At the r2SCAN with HSE06 band edges level, the Sr$_5$Si$_3$/InGaAs$_2$(110) metal-semiconductor junction (remark: this method failed its lab check) shows an electron barrier height of -0.09 eV and a hole barrier height of 0.61 eV.
At the r2SCAN with HSE06 band edges level, the Ba/Ga$_2$AsP(110) metal-semiconductor junction (remark: this method failed a lab check: a barrier's change between two contacts on one III–V crystal; this method failed a lab check: a barrier's change between two nitrides or other such compounds on Si or Ge) shows an electron barrier height of 1.40 eV and a hole barrier height of 0.40 eV.
According to r2SCAN+rVV10 with HSE06 band edges, monolayer BiOI on Pt(111) (remark: this method failed a lab check: a barrier's change between two contacts, against spectra) has an electron barrier height of -0.204 eV.
At the r2SCAN+rVV10 with HSE06 band edges level, 1L-BiOBr supported on NiSi$_2$(111) (remark: this method failed a lab check: a barrier's change between two contacts, against spectra) shows an electron barrier height of -0.279 eV.
At the r2SCAN with hybrid band edges level, the amorphous Hf$_{0.2}$Ti$_{0.8}$O$_2$–1L-WS$_2$ interface (remark: a learned potential made the glass; this method failed its lab check) shows a CBM of the insulator relative to the semiconductor of 0.119 eV.
At the r2SCAN+rVV10 with HSE06 band edges level, 1L-BiOI supported on Os(0001) (remark: this method failed a lab check: a barrier's change between two contacts, against spectra) shows an electron barrier height of -0.604 eV.
At the r2SCAN+rVV10 with HSE06 band edges level, the CuS(0001)/AlInN$_2$(010) [wurtzite (10-10)] contact (remark: this method failed a lab check: a barrier's change between two metals on one substrate) shows an electron barrier height of 1.08 eV and a hole barrier height of 1.44 eV.
According to r2SCAN+rVV10 with HSE06 band edges, 1L-BiOI supported on VS$_2$ (remark: this method failed a lab check: a barrier's change between two contacts, against spectra) has an electron barrier height of 0.70 eV.
According to r2SCAN with HSE06 band edges, the Zr$_2$Rh/Cd$_2$SeTe(001) metal-semiconductor junction (remark: this method failed its lab check) has an electron barrier height of -0.10 eV and a hole barrier height of 1.20 eV.
According to r2SCAN+rVV10 with HSE06 band edges, the CuTe(001)/Bi$_2$SiO$_5$(100) contact (remark: this method failed a lab check: a barrier's change between two metals on one substrate) has an electron barrier height of 1.73 eV.
According to r2SCAN with HSE06 band edges, the Y/AlGaAs$_2$(110) metal-semiconductor junction (remark: this method failed a lab check: a barrier's change between two contacts on one III–V crystal; this method failed a lab check: a barrier's change between two nitrides or other such compounds on Si or Ge) has an electron barrier height of 0.58 eV.
At the r2SCAN+rVV10 with HSE06 band edges level, the LaCu$_2$(0001)/Bi$_2$O$_3$(010) contact (remark: this method failed a lab check: a barrier's change between two metals on one substrate) shows an electron barrier height of 0.44 eV.
According to r2SCAN+rVV10 with HSE06 band edges, 1L-PbI$_2$ supported on HfTe$_2$ (remark: this method failed a lab check: a barrier's change between two contacts, against spectra) has an electron barrier height of 0.533 eV.
According to r2SCAN with HSE06 band edges, the Zr$_5$Pb$_3$/AlGaN$_2$(000-1) metal-semiconductor junction (remark: this method failed its lab check) has an electron barrier height of 2.06 eV and a hole barrier height of 2.12 eV.
According to r2SCAN+rVV10 with HSE06 band edges, the HoTl(100)/Pb$_2$ZrTiO$_6$(110) [perovskite (100)] contact (remark: this method failed a lab check: a barrier's change between two metals on one substrate; 4f levels left out) has an electron barrier height of 0.09 eV.
At the r2SCAN+rVV10 with HSE06 band edges level, the ScAs(100)/Bi$_2$In$_4$S$_9$(001) contact (remark: this method failed a lab check: a barrier's change between two metals on one substrate) shows an electron barrier height of 0.53 eV.
At the r2SCAN with HSE06 band edges level, the HfMo$_2$/AlGaN$_2$(0001) metal-semiconductor junction (remark: this method failed its lab check) shows an electron barrier height of 1.17 eV and a hole barrier height of 3.02 eV.
According to r2SCAN+rVV10 with HSE06 band edges, CuZn(110) on SiO2(111) (α-cristobalite structure) has an electron barrier height of 2.94 eV.
At the r2SCAN+rVV10 with HSE06 band edges level, the SiO$_2$(111) (α-cristobalite structure)–Pb(111) interface shows an electron barrier height of 2.10 eV.
According to r2SCAN+rVV10 with HSE06 band edges, the NbAs(001)/ZrGeO$_4$(001) contact (remark: this method failed a lab check: a barrier's change between two metals on one substrate) has an electron barrier height of 1.44 eV and a hole barrier height of 4.34 eV.
According to r2SCAN+rVV10 with HSE06 band edges, Fd-3m ScNi2(110) on P3121 BeF2(10-10) (remark: this method failed a lab check: a barrier's change between two metals on one substrate) has an electron barrier height of 2.89 eV and a hole barrier height of 8.17 eV.
At the r2SCAN with HSE06 band edges level, the Er/ZnO(10-10) metal-semiconductor junction (remark: this method failed its lab check; 4f levels left out) shows an electron barrier height of 0.19 eV.
At the r2SCAN with hybrid band edges level, amorphous Ti0.9Zr0.1O2 on 4H-SiC (remark: a learned potential made the glass; this method failed a lab check: barrier for electrons) shows a CBM of the insulator relative to the semiconductor of -0.411 eV.
According to r2SCAN+rVV10 with HSE06 band edges, the CaAg(001)/Bi$_2$SiO$_5$(100) contact (remark: this method failed a lab check: a barrier's change between two metals on one substrate) has an electron barrier height of 0.50 eV.
According to r2SCAN+rVV10 with HSE06 band edges, I4/mcm Fe2B(001) on 4H SiC(11-20) (remark: this method failed a lab check: a barrier's change between two metals on one substrate) has an electron barrier height of 1.27 eV.
According to r2SCAN+rVV10 with HSE06 band edges, Im-3m Cr(110) on F-43m ZrCoBi(110) (remark: this method failed a lab check: a barrier's change between two metals on one substrate) has an electron barrier height of 0.36 eV.
According to r2SCAN+rVV10 with HSE06 band edges, Pm-3m MgPd(100) on I23 Bi12SiO20(100) (remark: this method failed a lab check: a barrier's change between two metals on one substrate) has an electron barrier height of 0.42 eV.
At the r2SCAN+rVV10 with HSE06 band edges level, 1L-BiOCl supported on Pd(111) (remark: this method failed a lab check: a barrier's change between two contacts, against spectra) shows an electron barrier height of -0.039 eV.
According to r2SCAN+rVV10 with HSE06 band edges, the Si$_3$N$_4$(10−10) (α-silicon nitride structure)–Ag(001) interface has an electron barrier height of 3.79 eV.
According to r2SCAN with HSE06 band edges, the La$_4$Rh$_3$/AlGaSb$_2$(110) metal-semiconductor junction (remark: this method failed its lab check) has an electron barrier height of 0.32 eV and a hole barrier height of 0.53 eV.
According to r2SCAN+rVV10 with HSE06 band edges, the Sb$_2$Te(0001)/rhombohedral GeTe(11-20) contact (remark: this method failed a lab check: a barrier's change between two metals on one substrate) has an electron barrier height of 0.27 eV and a hole barrier height of 0.33 eV.
At the r2SCAN+rVV10 with HSE06 band edges level, 1L-BiOBr supported on ZrC(100) (remark: this method failed a lab check: a barrier's change between two contacts, against spectra) shows an electron barrier height of -0.557 eV.